InSb3STe5 (space group Cm) by BEEF-vdW -> atomic volume 33.5 Å³ per atom
LiCu3ZrTe4 (space group P-43m) by r2SCAN-L (remark: doubtful: it includes the strain energy of another functional's geometry) -> formation energy -0.55 eV per atom
Ge2STe (space group R3m), -1.5% equibiaxial strain in (0001) by optB88-vdW (remark: without LO-TO splitting) -> highest optical phonon frequency at Γ 231 1/cm
Fe6InSi (space group R-3m) by BEEF-vdW (remark: doubtful: it includes the strain energy of another functional's geometry) -> formation energy 0.00 eV per atom
PtZr3S6Se2 (space group R-3m), +0.8% uniaxial strain along [0001] by HSE06 -> lattice constant a 7.486 Å, unit-cell parameter c 17.38 Å, calculated density 4.837 g/cm^3, nearest-neighbor distance averaged over all atoms 2.503 Å, smallest first-neighbour distance of selenium 2.680 Å, longest Se–X distance (X = first-shell neighbor) 2.680 Å
Pb2ZnSnS4 (space group Pmm2) by PBEsol -> atomic volume 23.0 Å³ per atom
CrFe2ZnN (space group P4/mmm) by AM05 -> atomic volume 10.3 Å³ per atom
NbCrPt14 (space group P-1) by r²SCAN -> formation energy -0.29 eV per atom